Simulation summary

According to HSE06 hybrid DFT, MnNiCl4 (Cmmm, orthorhombic) (+0.75% shear strain between [001] and [010]) has a computed E_gap of 2.75 eV.
At the mBJ level, Sn2GeSe6 (C2/m, monoclinic) (-2.4% biaxial strain in the (001) plane) shows a computed E_gap of 0.53 eV.
According to HSE06@PBE, MgZnSi2N4 (Pc, monoclinic) (at 20 GPa) has a computed E_gap of 5.79 eV.
According to GW (G₀W₀@PBE), cubic SrHfO3 (at 9 GPa) has a computed E_gap of 5.61 eV. When SrHfO3 (cubic perovskite, Pm-3m) at ambient pressure is measured, the band gap is 6.1 eV.
At the r2SCAN meta-GGA level, Ta2W2CN (P2/m, monoclinic) (+0.75% uniaxial strain along [100]) shows a computed E_gap of 0.00 eV.
According to PBE+D3(BJ), CaCl2 (Fm-3m, cubic) has a computed E_gap of 4.85 eV. Measurements on CaCl2 (Pnnm) find a band gap of 10.5 eV (single crystal, XPS and quantum yield).
According to revPBE, CaSe (Fm-3m, cubic) (on the lattice of CaS) has a computed E_gap of 1.88 eV. In the lab, unstrained CaSe (NaCl structure, Fm-3m) shows a band gap of 3.85 eV (2 K, indirect, X-Gamma).
According to DFT (PBEsol), MnFePd3Ni3 (P4mm, tetragonal) (-1.5% biaxial strain in the (001) plane) has a computed E_gap of 0.00 eV.
At the HSEsol level, Ti6AlN7 (C2/m) (on the lattice of Ga6AlN7) shows a computed E_gap of 0.00 eV.
At the HSE06@PBE level, orthorhombic ZnSiN2 (at 20 GPa) shows a computed E_gap of 5.62 eV.
At the PW91 level, NbW3 (Cmmm, orthorhombic) (-1.5% biaxial strain in the (001) plane) shows a computed E_gap of 0.00 eV.
According to DFT (PBE), NbO2 (I4/mmm, tetragonal) has a computed E_gap of 0.00 eV. As measured, NbO2 (I41/a) has a band gap of 0.88 eV.
At the DFT-LDA level, BaRu2SnO6 (P4/mmm, tetragonal) (at 8 GPa) shows a computed E_gap of 0.00 eV.
At the DFT-LDA level, Ti3Cu2Al (Pmmn, orthorhombic) (+2.4% uniaxial strain along [010], other dimensions held) shows a computed E_gap of 0.00 eV.
At the GW (G₀W₀@PBEsol) level, cubic Na3SbSe4 shows a computed E_gap of 2.07 eV.
According to HSE06@PBE, a sheet of GeSb2Se4 has a computed E_gap of 0.49 eV.
At the HSE06@PBE level, Ga4Se3S (P3m1, trigonal) (P3m1 order with 17% unlike pairs) shows a computed E_gap of 1.67 eV.
At the TPSS level, HgZn4S3Se2 (Cm, monoclinic) (+2% biaxial strain in the (0001) plane) shows a computed E_gap of 0.49 eV.
According to r²SCANh, Ba2MgF6 (P-3m1, trigonal) has a computed E_gap of 6.77 eV.
At the DFT (PBEsol) level, YIn2GaN4 (I4/mmm, tetragonal) (on the lattice of YSc2GaN4) shows a computed E_gap of 0.25 eV.
At the PBE0 level, Al4PSb3 (Pmm2, orthorhombic) (+1% biaxial strain in the (001) plane) shows a computed E_gap of 1.95 eV.
At the WC level, AlAsO4 (P3121, trigonal) (+3% biaxial strain in the (0001) plane, other dimensions held) shows a computed E_gap of 3.51 eV.
According to r2SCAN meta-GGA, MgGa2O4 (R3m, rhombohedral) has a computed E_gap of 3.31 eV.
According to DFT (PBEsol), SrGeCrNbO6 (F-43m, cubic) has a computed E_gap of 0.32 eV.